## ScCsS2O8 [P-3m1, no. 164], in the unit cell of RbScS2O8
r2SCAN meta-GGA results
⟨d_NN⟩: 1.655 Å
average of the 12 shortest interatomic distances from the Cs site: 3.179 Å

## Mg3Cd [Fm-3m], on the lattice of Mg3Nd
GGA-PBEsol results
⟨d_NN⟩: 3.193 Å
average of the 8 shortest interatomic distances from the Cd site: 3.193 Å

## Al2InP2As [I-4m2, no. 119], uniaxial strain ∥ [110]: -3.6%, transverse dimensions constant
r2SCAN meta-GGA results
⟨d_NN⟩: 2.395 Å
shortest Al nearest-neighbour distance: 2.359 Å
longest center-to-vertex distance in the Al coordination polyhedron: 2.427 Å

## lithium scandium tin oxide LiScSn2O6 [R3, no. 146], in the unit cell of LiAlSn2O6
r2SCAN meta-GGA results
⟨d_NN⟩: 1.979 Å
average of the 6 shortest interatomic distances from the Sc site: 2.080 Å

## magnesium lanthanum nickel silicide MgLaNiSi2 [I-4m2, no. 119], in the unit cell of MgLaPdSi2
r2SCAN meta-GGA results
⟨d_NN⟩: 2.664 Å
average of the 4 shortest interatomic distances from the Ni site: 2.576 Å

## vanadium germanide V5Ge [Cmmm, no. 65], in the unit cell of V5Sn
r2SCAN meta-GGA results
⟨d_NN⟩: 2.603 Å
average of the 14 shortest interatomic distances from the Ge site: 2.845 Å

## Si6GeC5 [P31m, no. 157], +3% [1-100]/[0001] shear strain
HSE06 hybrid DFT results
⟨d_NN⟩: 1.929 Å
shortest Si nearest-neighbour distance: 1.864 Å
longest center-to-vertex distance in the Si coordination polyhedron: 1.971 Å

## GaGeTe [C2/m], +2.25% uniaxial strain along [100], other dimensions held
r²SCAN+rVV10 results
⟨d_NN⟩: 2.508 Å
shortest Ge nearest-neighbour distance: 2.429 Å
longest center-to-vertex distance in the Ge coordination polyhedron: 2.503 Å